Simulation summary

compound	symmetry	case	functional	incompressibility [GPa]
CdHgS<sub>3</sub>Zn	P3m1, no. 156	-	DFT-PBEsol	65
AlN<sub>4</sub>NaSi<sub>2</sub>	I-4, no. 82	-	PET-OMAD-S+D3(BJ) (machine-learned potential)	190
GaSbTi	Fdd2, no. 43	-	MACE-MPA-0 (machine-learned potential)	88
cubic MoC	Fm-3m	at 3 GPa	DFT-PBEsol	371
Cu4CdMgSn2S8	P-42m	-	PET-OMat-S (machine-learned potential)	63
GeN<sub>4</sub>SiZn<sub>2</sub>	Pc, no. 7	-	SevenNet-0 (machine-learned potential)	177
F<sub>6</sub>KNaV	F-43m, no. 216	-	MACE-MPA-0 (machine-learned potential)	27
Cu<sub>2</sub>FeNi<sub>4</sub>Pt	P4mm, no. 99	-	MACE-MPA-0 (machine-learned potential)	189
ScInN2	P3m1	-	DFT (LDA)	148
AlGa<sub>2</sub>P<sub>3</sub>	I-4m2, no. 119	-	r2SCAN+D3(BJ)	93
Zr3Si3N8	R3	-	PET-OMAD-S (machine-learned potential)	157
vacancy-ordered double perovskite Br<sub>6</sub>Rb<sub>2</sub>Se	-	-	DFT-PBE	9
Co<sub>2</sub>CuTe<sub>4</sub>	Fd-3m, no. 227	-	MACE-MPA-0 (machine-learned potential)	71
H2CdGeO4	Pm	-	SevenNet-l3i5 (machine-learned potential)	113
ordered Sn<sub>0.2</sub>Si<sub>0.8</sub>	C2/m, no. 12	-	PET-OMat-S (machine-learned potential)	73
AlAuSSe	Cc, no. 9	-	PET-MAD-S 1.6+D3(BJ) (machine-learned potential)	34